Formula & Space group & Theory & Average interband ε₂ between 800 and 2500 nm \\
\hline
Mg2Cu3P & #194 & DFT (r2SCAN) & 37 \\
ZrTi2Ru & #71 & DFT (r2SCAN) & 36 \\
HfAuGa2 & #123 & DFT (r2SCAN) & 27 \\
La3Zn4Sn4 & #12 & DFT (r2SCAN) & 26 \\
BaAuSb2 & Cmcm & r²SCAN+rVV10 & 11 \\
BaTiTe3 & P63/mmc & r²SCAN+rVV10 & 12 \\
TiTa3Mo4 & #123 & DFT (r2SCAN) & 31 \\
La6RhIrIn2 & #148 & DFT (r2SCAN) & 34 \\
Ag4AsSe5 & I4 & DFT (r2SCAN) & 27 \\
Sc3TiP4 & Cmmm & DFT (r2SCAN) & 11 \\
ScPtGaSi & #12 & DFT (r2SCAN) & 24 \\
ScMgSn & #194 & DFT (r2SCAN) & 32 \\
BiInS2 & P2 & r²SCAN+rVV10 & 11 \\
ZrIrPdGa & #119 & DFT (r2SCAN) & 33 \\
HfCrMn & #74 & DFT (r2SCAN) & 38 \\
NdIrSi3 & #107 & DFT (r2SCAN) & 27 \\